Calculated properties

| Formula | Space group | Method | Intensity reflection coefficient at 450 nm [%] | Intensity reflection coefficient at 550 nm [%] | Intensity reflection coefficient at 633 nm [%] | Intensity reflection coefficient at 650 nm [%] |
|---|---|---|---|---|---|---|
| AlMoVTi | F-43m, no. 216 | r2SCAN | 54 | 51 | 54 | 55 |
| Zr5Ir | C2/m | r2SCAN | 55 | 58 | 59 | 59 |
| Sn4V | Im-3m, no. 229 | r2SCAN | 59 | 53 | 62 | 64 |
| Ag3Pd | Pmmn, no. 59 | r2SCAN | 52 | 52 | 58 | 60 |
| Bi2GaAu4Sb | P2/m, no. 10 | r2SCAN | 81 | 79 | 80 | 80 |
| La2Pt4Ga3Sb | P-4m2 | r2SCAN | 42 | 56 | 55 | 58 |
| Pt4Y3Ca | Pm, no. 6 | r2SCAN | 48 | 44 | 48 | 48 |
| ZnCu5 | Cmmm, no. 65 | r2SCAN | 57 | 69 | 86 | 89 |
| YMg2Ga2 | I4/mmm | r2SCAN | 48 | 57 | 63 | 64 |
| Zn4CuCa2Si3 | P-4m2, no. 115 | r2SCAN | 50 | 48 | 41 | 40 |
| Zn6Ir | Fm-3m, no. 225 | r2SCAN | 45 | 43 | 39 | 37 |
| V3Nb2B6 | Cmmm, no. 65 | r2SCAN | 48 | 51 | 54 | 54 |
| Zr3Zn4Sn2 | C2/m | r2SCAN | 46 | 48 | 49 | 50 |
| ZnCu2Ta | P4/mmm, no. 123 | r2SCAN | 36 | 41 | 58 | 62 |
| ThSiS | I4/mmm, no. 139 | r2SCAN | 37 | 38 | 37 | 36 |
| Mg4Sc3Y | P4/mmm, no. 123 | r2SCAN | 53 | 57 | 56 | 56 |
| Pd9Zr2Ge | P4/mmm, no. 123 | r2SCAN | 63 | 62 | 57 | 57 |
| Ti2SeS3 | Pm | r2SCAN+rVV10 | 24 | 43 | 47 | 46 |
| HfZrB4 | P6/mmm | r2SCAN | 51 | 52 | 53 | 54 |
| ScZrInGa | P4mm | r2SCAN | 49 | 50 | 50 | 49 |
| Pt4RhY | Cmmm, no. 65 | r2SCAN | 61 | 63 | 66 | 67 |
| ZrTi2Co | Cmcm | r2SCAN | 57 | 56 | 56 | 56 |
| Au2CaBa | P4/mmm, no. 123 | r2SCAN | 32 | 28 | 49 | 52 |
| Pd2La2Ca | P4/mbm, no. 127 | r2SCAN | 46 | 53 | 52 | 53 |